DFT results

formula & space group & system & method & remark & result \\
\hline
monoclinic HfO2 & P21/c & C on O's site next to Ca on Hf's site, charge -1, spin 1/2, on the O site with 3 Hf at a mean 2.08 Å, about C1 symmetry, nucleus: O with 3 Hf at 2.05 to 2.09 Å, 2.76 Å from the atom with the most spin & DD-PBE0 on HSE06 geometries & - & isotropic hyperfine interaction with the oxygen-17 nucleus -12.3 MHz; ¹⁷O anisotropic HFCC A_aniso (A∥ = A_iso + 2A_aniso) -4.65 MHz; ∫(ρ↑ − ρ↓) dV over the atom's Voronoi cell 0.030 electrons \\
monoclinic ZrO2 & - & nearest-neighbor Sc_Zr–Nb_Zr pair, charge -1, spin 1/2, about C1 symmetry, nucleus: O with 1 Nb at 1.96 Å, 1 Sc at 2.11 Å and 1 Zr at 2.12 Å, 1.96 Å from the atom with the most spin & DD-PBE0 on HSE06 geometries & - & isotropic hyperfine interaction with the oxygen-17 nucleus 3.87 MHz; ¹⁷O anisotropic HFCC A_aniso (A∥ = A_iso + 2A_aniso) -4.59 MHz; CQ(¹⁷O) 1.67 MHz; ∫(ρ↑ − ρ↓) dV over the atom's Voronoi cell 0.027 electrons \\
α-Al2O3 & R-3c & Si on Al's site next to Zn on Al's site, charge +1, spin 1/2, about C1 symmetry, nucleus: O with 3 Al at 1.87 to 1.94 Å and 1 Zn at 2.06 Å, 2.56 Å from the atom with the most spin & r²SCAN on HSE06 geometries & in a test radical the isotropic part was over 25% off the all-electron value & isotropic hyperfine interaction with the oxygen-17 nucleus -32.8 MHz; ¹⁷O anisotropic HFCC A_aniso (A∥ = A_iso + 2A_aniso) -29.3 MHz \\
HfZrO4 & Pc & nearest-neighbor W_Hf–Mg_Hf pair, polar orthorhombic phase, Hf and Zr in alternate (001) planes, charge -1, spin 1/2, about C1 symmetry, nucleus: O with 2 Zr at 2.13 to 2.22 Å, 1 W at 2.15 Å and 1 Mg at 2.16 Å, 2.15 Å from the atom with the most spin & PBEsol on HSE06 geometries & - & isotropic hyperfine interaction with the oxygen-17 nucleus 0.23 MHz; ¹⁷O anisotropic HFCC A_aniso (A∥ = A_iso + 2A_aniso) -4.32 MHz; ∫(ρ↑ − ρ↓) dV over the atom's Voronoi cell 0.035 electrons \\